## monoclinic C$_{8}$H$_{4}$Br$_{6}$ (P2$_{1}$/c)
r²SCAN+rVV10 results
electron DOS mass m$_{de}$: 2.2 mₑ
effective density of states in the conduction band at 300 K: 8.3e+19 cm⁻³
energy distance from the lowest conduction band to the next: 0.07 eV
hole effective mass m$_{p}$*: 2.4 mₑ
hole DOS effective mass: 3.8 mₑ
N$_{v}$ at 300 K: 1.9e+20 cm⁻³

## RbRhIO6 (P312)
r2SCAN meta-GGA results
electron DOS mass m$_{de}$: 7.0 mₑ
effective density of states in the conduction band at 300 K: 4.6e+20 cm⁻³
ΔE to next CB (same spin): 2.03 eV
opposite-spin CB edge relative to the overall CB minimum: 1.76 eV
hole effective mass m$_{p}$*: 4.9 mₑ
hole DOS effective mass: 3.3 mₑ

## KY3F10 (Fm-3m)
r2SCAN meta-GGA results
electron DOS mass m$_{de}$: 1.1 mₑ
effective density of states in the conduction band at 300 K: 3e+19 cm⁻³
energy distance from the lowest conduction band to the next: 0.93 eV
hole effective mass m$_{p}$*: 19 mₑ
hole DOS effective mass: 23 mₑ
N$_{v}$ at 300 K: 2.7e+21 cm⁻³

## monoclinic sodium manganese tin sulfide (Na$_{2}$MnSnS$_{4}$) (C2)
r²SCAN+rVV10 results
electron DOS mass m$_{de}$: 0.50 mₑ
effective density of states in the conduction band at 300 K: 9e+18 cm⁻³
ΔE to next CB (same spin): 0.42 eV
hole effective mass m$_{p}$*: 5.7 mₑ
hole DOS effective mass: 8.0 mₑ
N$_{v}$ at 300 K: 5.7e+20 cm⁻³

## monoclinic Ba$_{2}$Ag$_{2}$SeS$_{2}$ (C2/m)
r²SCAN+rVV10 results
electron DOS mass m$_{de}$: 0.36 mₑ
effective density of states in the conduction band at 300 K: 5.5e+18 cm⁻³
energy distance from the lowest conduction band to the next: 1.52 eV
hole effective mass m$_{p}$*: 0.92 mₑ
hole DOS effective mass: 1.2 mₑ
N$_{v}$ at 300 K: 3.5e+19 cm⁻³

## trigonal CaSn(OH)$_{2}$Br$_{2}$ (P3m1)
r2SCAN meta-GGA results
electron DOS mass m$_{de}$: 0.47 mₑ
effective density of states in the conduction band at 300 K: 8.1e+18 cm⁻³
energy distance from the lowest conduction band to the next: 2.16 eV
hole effective mass m$_{p}$*: 1.8 mₑ
hole DOS effective mass: 4.0 mₑ
N$_{v}$ at 300 K: 2e+20 cm⁻³

## C16H15ClN4O2 (P-1)
r²SCAN+rVV10 results
electron DOS mass m$_{de}$: 9.7 mₑ
effective density of states in the conduction band at 300 K: 7.6e+20 cm⁻³
energy distance from the lowest conduction band to the next: 0.04 eV
hole effective mass m$_{p}$*: 8.8 mₑ
hole DOS effective mass: 10 mₑ
N$_{v}$ at 300 K: 7.9e+20 cm⁻³

## Rb2KHg2F7 (I4/mmm)
r2SCAN meta-GGA results
electron DOS mass m$_{de}$: 0.55 mₑ
effective density of states in the conduction band at 300 K: 1e+19 cm⁻³
energy distance from the lowest conduction band to the next: 1.25 eV
hole effective mass m$_{p}$*: 1.8 mₑ
hole DOS effective mass: 9.6 mₑ
N$_{v}$ at 300 K: 7.4e+20 cm⁻³

## Cs2K2IrO6 (C2/m)
r2SCAN meta-GGA results
electron DOS mass m$_{de}$: 7.0 mₑ
effective density of states in the conduction band at 300 K: 4.6e+20 cm⁻³
ΔE to next CB (same spin): 0.00 eV
hole effective mass m$_{p}$*: 16 mₑ
hole DOS effective mass: 16 mₑ
N$_{v}$ at 300 K: 1.6e+21 cm⁻³

## rhombohedral yttrium indium selenide (YInSe$_{3}$) (R3m)
r²SCAN+rVV10 results
electron DOS mass m$_{de}$: 0.20 mₑ
effective density of states in the conduction band at 300 K: 2.2e+18 cm⁻³
energy distance from the lowest conduction band to the next: 2.40 eV
hole effective mass m$_{p}$*: 0.95 mₑ
hole DOS effective mass: 1.9 mₑ
N$_{v}$ at 300 K: 6.6e+19 cm⁻³

## UI3Br (Cmcm)
r²SCAN+rVV10 results
electron DOS mass m$_{de}$: 10 mₑ
effective density of states in the conduction band at 300 K: 8.2e+20 cm⁻³
ΔE to next CB (same spin): 0.00 eV
hole effective mass m$_{p}$*: 4.0 mₑ
hole DOS effective mass: 6.7 mₑ
N$_{v}$ at 300 K: 4.4e+20 cm⁻³

## rhombohedral lithium zirconium oxide (Li$_{8}$ZrO$_{6}$) (R-3)
r2SCAN meta-GGA results
electron DOS mass m$_{de}$: 11 mₑ
effective density of states in the conduction band at 300 K: 8.7e+20 cm⁻³
energy distance from the lowest conduction band to the next: 0.06 eV
hole effective mass m$_{p}$*: 3.1 mₑ
hole DOS effective mass: 4.7 mₑ
N$_{v}$ at 300 K: 2.5e+20 cm⁻³

## elpasolite Cs$_{2}$NaGdBr$_{6}$
r²SCAN+rVV10 results
electron DOS mass m$_{de}$: 26 mₑ
effective density of states in the conduction band at 300 K: 3.4e+21 cm⁻³
ΔE to next CB (same spin): 0.05 eV
opposite-spin CB edge relative to the overall CB minimum: 0.92 eV
hole effective mass m$_{p}$*: 1.9 mₑ
hole DOS effective mass: 6.7 mₑ

## orthorhombic cesium copper zinc selenide (CsCuZnSe$_{2}$) (Cmme)
r²SCAN+rVV10 results
electron DOS mass m$_{de}$: 0.44 mₑ
effective density of states in the conduction band at 300 K: 7.2e+18 cm⁻³
energy distance from the lowest conduction band to the next: 0.08 eV
hole effective mass m$_{p}$*: 1.7 mₑ
hole DOS effective mass: 2.1 mₑ
N$_{v}$ at 300 K: 7.7e+19 cm⁻³

## orthorhombic cesium ytterbium cobalt oxide (CsYbCoO$_{3}$) (Cmcm)
r²SCAN+U results
electron DOS mass m$_{de}$: 23 mₑ
effective density of states in the conduction band at 300 K: 2.9e+21 cm⁻³
ΔE to next CB (same spin): 0.00 eV
hole effective mass m$_{p}$*: 2.6 mₑ
hole DOS effective mass: 4.3 mₑ
N$_{v}$ at 300 K: 2.3e+20 cm⁻³

## triclinic sodium lanthanum ruthenium oxide (NaLaRu$_{2}$O$_{8}$) (P1)
r2SCAN meta-GGA results
electron DOS mass m$_{de}$: 20 mₑ
effective density of states in the conduction band at 300 K: 2.2e+21 cm⁻³
ΔE to next CB (same spin): 0.02 eV
hole effective mass m$_{p}$*: 16 mₑ
hole DOS effective mass: 11 mₑ
N$_{v}$ at 300 K: 9.7e+20 cm⁻³

## tetragonal BaPbTeSe (P4/mmm)
r²SCAN+rVV10 results
electron DOS mass m$_{de}$: 0.60 mₑ
effective density of states in the conduction band at 300 K: 1.2e+19 cm⁻³
energy distance from the lowest conduction band to the next: 0.11 eV
hole effective mass m$_{p}$*: 0.21 mₑ
hole DOS effective mass: 0.64 mₑ
N$_{v}$ at 300 K: 1.3e+19 cm⁻³

## C6H4Cl2 (P21/c)
r²SCAN+rVV10 results
electron DOS mass m$_{de}$: 4.3 mₑ
effective density of states in the conduction band at 300 K: 2.2e+20 cm⁻³
energy distance from the lowest conduction band to the next: 0.00 eV
hole effective mass m$_{p}$*: 6.4 mₑ
hole DOS effective mass: 14 mₑ
N$_{v}$ at 300 K: 1.3e+21 cm⁻³

## orthoferrite SmFeO$_{3}$
r²SCAN+U results
electron DOS mass m$_{de}$: 3.5 mₑ
effective density of states in the conduction band at 300 K: 1.6e+20 cm⁻³
ΔE to next CB (same spin): 0.01 eV
hole effective mass m$_{p}$*: 1.9 mₑ
hole DOS effective mass: 2.1 mₑ
N$_{v}$ at 300 K: 7.5e+19 cm⁻³

## monoclinic Na$_{2}$PdP$_{2}$O$_{7}$ (C2/c)
r2SCAN meta-GGA results
electron DOS mass m$_{de}$: 8.5 mₑ
effective density of states in the conduction band at 300 K: 6.3e+20 cm⁻³
energy distance from the lowest conduction band to the next: 0.22 eV
hole effective mass m$_{p}$*: 6.5 mₑ
hole DOS effective mass: 13 mₑ
N$_{v}$ at 300 K: 1.2e+21 cm⁻³

## triclinic C$_{7}$H$_{6}$BFO$_{2}$ (P-1)
r²SCAN+rVV10 results
electron DOS mass m$_{de}$: 4.0 mₑ
effective density of states in the conduction band at 300 K: 2e+20 cm⁻³
energy distance from the lowest conduction band to the next: 0.03 eV
hole effective mass m$_{p}$*: 3.2 mₑ
hole DOS effective mass: 3.8 mₑ
N$_{v}$ at 300 K: 1.8e+20 cm⁻³

## triclinic C$_{18}$H$_{34}$MgN$_{4}$O$_{14}$ (P-1)
r²SCAN+rVV10 results
electron DOS mass m$_{de}$: 6.5 mₑ
effective density of states in the conduction band at 300 K: 4.1e+20 cm⁻³
energy distance from the lowest conduction band to the next: 0.19 eV
hole effective mass m$_{p}$*: 10 mₑ
hole DOS effective mass: 7.8 mₑ
N$_{v}$ at 300 K: 5.4e+20 cm⁻³

## monoclinic NaRhP$_{2}$O$_{7}$ (P2$_{1}$)
r2SCAN meta-GGA results
electron DOS mass m$_{de}$: 2.1 mₑ
effective density of states in the conduction band at 300 K: 7.7e+19 cm⁻³
energy distance from the lowest conduction band to the next: 0.23 eV
hole effective mass m$_{p}$*: 5.0 mₑ
hole DOS effective mass: 5.6 mₑ
N$_{v}$ at 300 K: 3.3e+20 cm⁻³

## monoclinic potassium lithium magnesium chloride (KLiMgCl$_{4}$) (P2$_{1}$/m)
r²SCAN+rVV10 results
electron DOS mass m$_{de}$: 0.44 mₑ
effective density of states in the conduction band at 300 K: 7.4e+18 cm⁻³
energy distance from the lowest conduction band to the next: 1.19 eV
hole effective mass m$_{p}$*: 1.9 mₑ
hole DOS effective mass: 3.7 mₑ
N$_{v}$ at 300 K: 1.8e+20 cm⁻³

## trigonal SrCrAtO$_{6}$ (P312)
r2SCAN meta-GGA results
electron DOS mass m$_{de}$: 1.6 mₑ
effective density of states in the conduction band at 300 K: 4.9e+19 cm⁻³
ΔE to next CB (same spin): 0.24 eV
hole effective mass m$_{p}$*: 4.2 mₑ
hole DOS effective mass: 9.6 mₑ
N$_{v}$ at 300 K: 7.5e+20 cm⁻³

## cubic thallium tantalum vanadium sulfide (Tl$_{6}$TaVS$_{8}$) (P-43m)
r²SCAN+rVV10 results
electron DOS mass m$_{de}$: 3.9 mₑ
effective density of states in the conduction band at 300 K: 1.9e+20 cm⁻³
energy distance from the lowest conduction band to the next: 0.01 eV
hole effective mass m$_{p}$*: 1.6 mₑ
hole DOS effective mass: 5.8 mₑ
N$_{v}$ at 300 K: 3.5e+20 cm⁻³

## trigonal calcium magnesium osmium hydride (CaMg$_{2}$OsH$_{8}$) (P-3m1)
r2SCAN meta-GGA results
electron DOS mass m$_{de}$: 1.7 mₑ
effective density of states in the conduction band at 300 K: 5.6e+19 cm⁻³
energy distance from the lowest conduction band to the next: 0.96 eV
hole effective mass m$_{p}$*: 1.4 mₑ
hole DOS effective mass: 3.0 mₑ
N$_{v}$ at 300 K: 1.3e+20 cm⁻³

## monoclinic C$_{8}$H$_{8}$OS (P2$_{1}$/c)
r²SCAN+rVV10 results
electron DOS mass m$_{de}$: 12 mₑ
effective density of states in the conduction band at 300 K: 1.1e+21 cm⁻³
energy distance from the lowest conduction band to the next: 0.00 eV
hole effective mass m$_{p}$*: 7.3 mₑ
hole DOS effective mass: 12 mₑ
N$_{v}$ at 300 K: 1e+21 cm⁻³

## monoclinic La$_{2}$O(CN$_{2}$)$_{2}$ (C2/c)
r2SCAN meta-GGA results
electron DOS mass m$_{de}$: 2.7 mₑ
effective density of states in the conduction band at 300 K: 1.1e+20 cm⁻³
energy distance from the lowest conduction band to the next: 0.19 eV
hole effective mass m$_{p}$*: 2.0 mₑ
hole DOS effective mass: 5.1 mₑ
N$_{v}$ at 300 K: 2.9e+20 cm⁻³

## NaBaPuCl6 (P-31c)
r²SCAN+rVV10 results
electron DOS mass m$_{de}$: 23 mₑ
effective density of states in the conduction band at 300 K: 2.8e+21 cm⁻³
ΔE to next CB (same spin): 0.00 eV
opposite-spin CB edge relative to the overall CB minimum: 1.62 eV
hole DOS effective mass: 26 mₑ
N$_{v}$ at 300 K: 3.3e+21 cm⁻³

## monoclinic cesium cerium plutonium selenide (Cs$_{3}$Ce$_{2}$PuSe$_{6}$) (C2/m)
r²SCAN+rVV10 results
electron DOS mass m$_{de}$: 12 mₑ
effective density of states in the conduction band at 300 K: 1e+21 cm⁻³
ΔE to next CB (same spin): 0.06 eV
opposite-spin CB edge relative to the overall CB minimum: 0.60 eV
hole DOS effective mass: 15 mₑ
N$_{v}$ at 300 K: 1.5e+21 cm⁻³

## NaFeO3 (R-3)
r²SCAN+U results
electron DOS mass m$_{de}$: 13 mₑ
effective density of states in the conduction band at 300 K: 1.1e+21 cm⁻³
ΔE to next CB (same spin): 0.16 eV
hole effective mass m$_{p}$*: 3.0 mₑ
hole DOS effective mass: 8.6 mₑ
N$_{v}$ at 300 K: 6.3e+20 cm⁻³